Calculated properties

We ran DFT-PBEsol on a (010) slab of Na7O2(PO4) [#8] and found that its specific surface energy is 0.63 J m-2. We ran r2SCAN+rVV10 on a (210) slab of ordered GaAs0.75P0.25 [#215] and found that its specific surface energy is 1.19 J m-2. When the (10-1) surface of AuSc31Se32S16 [C2/m] is calculated with DFT-r2SCAN, the specific surface energy is 0.48 J m-2. We ran r2SCAN+rVV10 on a (100) slab of Ba2PdH4 [#1] (remark: perhaps lowered by a distortion) and found that its specific surface energy is 0.70 J m-2.